Formula	Space group	System	Method	Remark	Result
amorphous Ta45Al30N25	-	melt-quenched	PBEsol	a learned potential made the glass	smallest distance between two nitrogen atoms 2.44 Å; shortest N–Al nearest-neighbor distance 1.86 Å; shortest N–Ta nearest-neighbor distance 1.96 Å; smallest distance between two aluminum atoms 2.47 Å; shortest Al–Ta nearest-neighbor distance 2.57 Å; smallest distance between two tantalum atoms 2.66 Å
amorphous Al2O3 on (-201) β-Ga2O3	-	Al atom (bonded to 4 O at 1.85 to 1.93 Å; 1.7 Å from the defect's centre; 4.1 Å into the amorphous Al2O3 from the interface) at an O vacancy (charge 0; 4.4 Å into the amorphous Al2O3 from the interface) in a stack	HSE06 ΔSCF	atoms' shifts narrowly missed their lab check; one small model of the interface; the glass has partly ordered; the frozen core made Al's shifts 12% off in test molecules	Al 2p core-level shift relative to the same atom in the defect-free structure -0.71 eV
bare (111)-oriented platinum surface	-	ordered monolayer of the carboxylic acid C13H26O2 (R-COOH → RCOO* + ½ H2, R = dodecyl), coverage 3.75 molecules nm⁻², 1 per surface cell	rev-vdW-DF2	this kind of calculation missed its lab check	coating thickness t (highest atom of the surface before coating to highest atom of the monolayer, H ignored) 12.6 Å
baddeleyite (ZrO2)	-	substitutional Ta impurity at the Zr site adjacent to a substitutional Y impurity at the Zr site (TaZr–YZr), ground-state structure at each charge state q	HSEsol	the supercell may bias an open shell's anisotropy; not checked against measurements	formation energy shift per percent of tensile biaxial (001) strain, q = +1, at E_F = E_V -37 meV/%; dE^f/dε under [100] uniaxial tension, charge state +1, E_F = E_V 5 meV/%
parallel bilayer of CdI2-type ZnCl2 on GaS in AbbA BcA stacking	-	bottom-up stacking notation, uppercase anions, strained into a commensurate 1×1 cell	r2SCAN+rVV10	not checked against measurements	interlayer gap Δz between the interfacial atomic planes 3.168 Å; potential step ΔV (upper minus lower vacuum) 75.5 mV; interlayer breathing mode of rigid layers 33.2 cm-1; net electron gain of the top layer from the bottom layer -1.78 ×10¹² cm⁻²
NbN	P-6m2, #187	vacancy-mediated Sn diffusion, replacing nitrogen, with a nitrogen-site vacancy as its partner	PBEsol on r2SCAN geometries	not checked against measurements	E_b(solute–vacancy), with E_b > 0 for attraction 0.50 eV
ZrHfO4	Pc, #7	substitutional C impurity at the O site adjacent to a substitutional Y impurity at the Zr site (CO–YZr), polar orthorhombic phase, Hf and Zr in alternate (001) planes, charge +2, spin 1/2, on the O site with 2 Hf and 2 Zr at a mean 2.19 Å, about C1 symmetry, nucleus: Hf with 7 O at 2.03 to 2.27 Å, 3.23 Å from the atom with the most spin	r2SCAN on HSE06 geometries	the isotropic part lacks core polarization	¹⁷⁷Hf isotropic hyperfine parameter a_iso 30.4 MHz; ¹⁷⁷Hf anisotropic hyperfine parameter b (A∥ = a + 2b) 1.78 MHz
amorphous In-Ga-Zn oxide (In:Ga:Zn = 1:3:6)	-	Ga atom (bonded to 4 O at 1.82 to 1.96 Å), defect-free, quenched sample 6	r2SCAN	such values missed their lab check; a learned potential made the glass	⁷¹Ga quadrupole coupling constant (C_Q) 18.9 MHz; quadrupolar asymmetry 0.37
amorphous In-Zn-O with In:Zn = 1:1	-	O atom (bonded to 2 In and 2 Zn at 1.94 to 2.16 Å), quenched, defect-free, sample ID 5	HSE06 on r2SCAN geometries	such values missed their lab check; a learned potential made the glass	¹⁷O quadrupole coupling C_Q (eQV_zz/h) -2.65 MHz
hydroxylated m-HfO2(-111) with 2.3 terminal and 2.3 bridging OH groups per nm²	-	band of the bend of OH bonded to two Hf (the higher in wavenumber of 2 such; one mode per cell) at the reacting site before the step O-H* + Ru(EtCp)(dmpd) → O-Ru(EtCp)* + Hdmpd (dmpd = 2,4-dimethylpentadienyl), cell area 1.3 nm²	rev-vdW-DF2	such values missed their lab check in r2SCAN+rVV10	harmonic wavenumber 1080 cm-1
amorphous Ga-Zn-O with Ga:Zn = 1:2	-	Zn atom (neighbours O at 1.97, 2.07 and 2.08 Å; nearest metal Ga at 2.85 Å; 3.69 Å from the defect) with the most spin in its sphere at an O vacancy holding one H (charge 0; as H on metal; the missing O was bonded to 1 Ga and 3 Zn; nearest metals Ga at 1.7 Å, Zn at 2.0 Å, Zn at 2.8 Å, Zn at 3.1 Å and Ga at 3.5 Å)	HSE06 on r2SCAN geometries	not checked against measurements; a learned potential made the glass; the structure isn't a minimum in HSE06; it may ionize in a larger cell; the isotropic part lacks core polarization; this form is never the stable one in HSE06	isotropic part of the ⁶⁷Zn hyperfine interaction 723 MHz; smallest-magnitude principal component of the zinc-67 hyperfine interaction 714 MHz; principal ⁶⁷Zn hyperfine coupling constant of intermediate magnitude 714 MHz; largest-magnitude ⁶⁷Zn A-tensor principal component 741 MHz
(101) surface of α-cristobalite SiO2 bearing 2.4 trimethylsiloxy and 2.4 OH groups per square nanometer	-	C atom (in a molecule with no bond to the surface; bonded to 3 H and C; one of 6 alike) of intact adsorbed Mo(NtBu)2(NMe2)2, surface concentration Γ = 0.61 nm⁻²	r2SCAN on r2SCAN+rVV10 geometries	one of several forms of this termination	net Bader charge of the carbon atom in the ground state 0.11 e; Bader charge on core-ionised C, counting the hole's positive charge -1.07 e; change in adsorbate Bader electron population from the ground state to the core-hole state (overestimates electron transfer) 0.04; spread of the C 1s initial-state shifts across like atoms (highest minus lowest) 0.25 eV
gas-phase dissociative ionization e⁻ + Zr(NHtBu)(OMe)3 → Zr(OMe)3 + NHtBu⁺ (rearranged) + 2 e⁻	-	-	ωB97M-V//ωB97X-D3(BJ)	not checked against measurements	thermodynamic threshold (T = 0 K) 8.93 eV
(111)-oriented bixbyite Y2O3 with a clean surface	-	reaction Y(CF3COO)2* + CF3COOH(g) → Y(CF3COO)3* + H* (on O) at a top Y atom (originally bonded to 5 O), 1.94 nm² surface cell	HSE06-D3(BJ)//r2SCAN+rVV10	not checked against measurements; a state may be metastable	reaction energy of the ligand's uptake -2.29 eV
amorphous SiC:H dielectric whose H atomic fraction is 42% (represented by Si40C44H60)	-	reaction Si-Si + HBr → Si-Br + H-Si of one molecule with one Si-Si bond, at a representative 2.31 Å Si–Si bond, attacked Si coordinated by 1 H, 2 C and 1 Si, leaving Si by 2 C and 2 Si at 103°, 113° and 114° to the bond	transition-state theory on r2SCAN+rVV10	not checked against measurements; the glass is a bond-switching model; other bonds change too; the highest of 2 saddles; no tunnelling or back reaction	pre-exponential factor including the ZPE term at 900 °C (log10 of the value in s⁻¹) 13.1
carbon substituted for silicon near the interface of Al2O3 with the (0001) face of 4H-SiC	-	in 4H-SiC at a depth of 0.6 Å from its C-face (000-1) interface with Al2O3 (no. 2), 4 C in the site's first shell	TASK	one site in one model; includes a wider rearrangement of the stack; the same calculation in HSE06 missed its lab check	Hubbard U of the defect level, U_eff, with q = +1 as the middle charge state 0.21 eV; Hubbard U of the defect level, U_eff, with q = 0 as the middle charge state -0.98 eV
SiO2 on a Si(001) substrate (model #2)	-	Si dangling bond (backed by three Si, a centre of the Pb family) with added F near the interface, z = 1.1 Å into Si, with z = 0 at interface 1	HSE06	one site in one model; the site was built around H, so may be tight; a lower structure may be missing; not checked against measurements	E_b(F) at constant q = 0 (vs. free F atom, E_b > 0 means bound) 5.45 eV; E_bind (isolated F atom reference, E_F = E_VBM(Si), > 0 if bound) 5.45 eV; dissociation energy to release a free F atom with the Fermi level at midgap of Si (positive if bound) 5.45 eV; F detachment energy to a free atom (electron chemical potential at the Si conduction band bottom, positive if bound) 5.31 eV
GaSb	F-43m	in compression along [110], other stresses relaxed	r2SCAN	-	effective elastic modulus of the slowest sound wave at a compressive strain of 14% 0.2 GPa
orthorhombic antipolar HfO2 (space group No. 61, Pbca) containing silicon on 6.25% and titanium on 6.25% of its cation sites	-	zero pressure, one Hf28Si2Ti2O64 SQS	r2SCAN+rVV10	-	effective coordination of O atoms 3.1; mean bond length around O 2.075 Å
amorphous In-Ga-Zn oxide (In:Ga:Zn = 1:2:1)	-	O atom (bonded to 1 In and 2 Ga; 3.04 Å from the defect) at an O vacancy holding one H (charge +1; as H on metal; the missing O was bonded to 2 In and 1 Ga; nearest metals Ga at 1.9 Å, In at 2.3 Å, In at 2.3 Å, Zn at 3.0 Å and In at 3.7 Å)	HSE06 on r2SCAN geometries	such values missed their lab check; a learned potential made the glass	¹⁷O quadrupole coupling C_Q (eQV_zz/h) 5.98 MHz
wurtzite-phase Zn0.67Mg0.33O (0001) layer between two grounded Si-terminated CoSi2 (111) contacts	-	8 cation planes thick, ordered alloy with zigzag chains of the rarer cation, fluorite-type CoSi2 strained to fit the film, single domain, at the interface that the polarization points away from	r2SCAN+rVV10	not checked against measurements; an electrode reconstructed; an interface reacted	density of atomic contacts across the interface between film-side Mg and electrode-side Co 1.2 per nm²; minimum Mg(film)–Co(electrode) interatomic distance d_min 3.12 Å; interatomic distance averaged over Mg(film)···Co(electrode) contacts 3.12 Å
the reaction Mo((CH3)3CN)2(N(CH3)2)2* → Mo((CH3)3CN)2(CH3NCH2)(N(CH3)2)* + H* on Mo/Si-terminated tetragonal MoSi2(110)	-	-	harmonic transition-state theory on optB88-vdW//rev-vdW-DF2	the same calculation in rev-vdW-DF2 missed its lab check on barriers	log10 of the forward rate constant in s⁻¹ at 200 °C 10.0; log10 of the forward rate constant in s⁻¹ at 300 °C 10.5; log10 of the forward rate constant in s⁻¹ at 400 °C 10.9; log10 of the reverse rate constant in s⁻¹ at 300 °C, per site at unit coverages 9.7; log10 of the probability of reaction per surface impingement from the gas at 300 °C 0.0
amorphous Ta3N5	-	reaction Ta-N + H2S → Ta-SH + H-N of one molecule with one Ta-N bond, at one 2.09 Å bond picked as typical, with the attacked Ta bonded to 5 N, and the leaving N to 4 Ta at angles of 97°, 99° and 148° to the bond	r2SCAN on r2SCAN+rVV10 geometries	the same calculation in r2SCAN+rVV10 missed its lab check on reaction energies; a learned potential made the glass; other bonds change too; the search is unsure in glasses with a metal; the attacked bond doesn't fully break	energy of reaction from the separated gas molecule and glass, negative when energetically favored 1.81 eV
amorphous In-Ga-Zn oxide (In:Ga:Zn = 2:1:3)	-	O atom (bonded to 4 In and 1 Zn; to 3 In and 1 Zn without the defect; 3.55 Å from the defect) at an O vacancy (charge +2; the missing O was bonded to 2 In and 2 Zn; nearest metals In at 2.3 Å, In at 2.6 Å, Zn at 2.7 Å, Zn at 3.0 Å and Zn at 3.1 Å)	r2SCAN	such values missed their lab check; a learned potential made the glass	¹⁷O quadrupole coupling C_Q (eQV_zz/h) 1.74 MHz; quadrupolar asymmetry 0.59